DFT results

amorphous InGaZnO4 of low density (5.24 g/cm³), Zn atom (bonded to 3 O; to 4 O without the defect; 2.72 Å from the defect) at interstitial H (charge -1; as H on metal; nearest metals Zn at 1.8 Å, In at 1.9 Å, Zn at 2.7 Å, Ga at 2.7 Å and In at 2.8 Å) by r2SCAN meta-GGA (remark: such values missed their lab check; a learned potential made the glass; usually not the lowest form at this charge; includes a lasting rearrangement of the glass) → quadrupole coupling C_Q of ⁶⁷Zn 52.2 MHz, field-gradient asymmetry η 0.11